TASK predicts that C on O's site with added H near the interface of amorphous Al2O3 on β-Ga2O3(-201) (3.4 Å inside β-phase Ga2O3 from interface #1) (remark: one site in one model; includes a wider rearrangement of the stack; the same calculation in HSE06 missed its lab check) has a (+3/+1) charge transition level above the VBM of β-Ga2O3 of 1.63 eV.